Calculated properties

Al1 Fe3 Pt12 [#123], +0.75% biaxial strain in the (001) plane / PBEsol / strain component in the direction normal to (001) -0.878 %
Fe4 S1 Te3 [#99], +3% biaxial strain in the (001) plane / rev-vdW-DF2 / strain component in the direction normal to (001) -2.354 %
sodium zinc antimonide [#129], +3% biaxial strain in the (001) plane / r²SCAN / strain component in the direction normal to (001) -2.013 %
Mn1 Pd4 Ti3 [#123], -2.4% biaxial strain in the (001) plane / r²SCAN / strain component in the direction normal to (001) 3.698 %
In4 Sb1 Se3 [#139], +0.5% biaxial strain in the (001) plane / r²SCAN / strain component in the direction normal to (001) -0.369 %
Cu2 O4 Y1 [#88], +1.5% biaxial strain in the (001) plane / r²SCAN / strain component in the direction normal to (001) -0.868 %
magnesium orthogermanate [#122], -1.5% biaxial strain in the (001) plane / HSE06 / strain component in the direction normal to (001) 1.705 %
STO [#87], +1% biaxial strain in the (001) plane / PBEsol / strain component in the direction normal to (001) -0.498 %